Simulation summary

MS0 run on NaSr2LaTe4 [P2/m] finished: orientationally averaged effective hole mass (harmonic average) = 0.568 m0
rVV10 run on PdGeS4 [C2/m] finished: orientationally averaged effective hole mass (harmonic average) = 0.473 m0, modulus of rigidity (Hill average) = 26.32 GPa, Young's modulus (Voigt–Reuss–Hill average) = 66.75 GPa, Poisson's ratio (Voigt–Reuss–Hill average) = 0.268